Calculated properties

Q: What does PBE0@PBE give for the Hf₂N₂O(001) surface (space group C2/c, monoclinic) (slab thickness = 7.2 Å)?
A: The E_vac − E_CBM is 3.15 eV.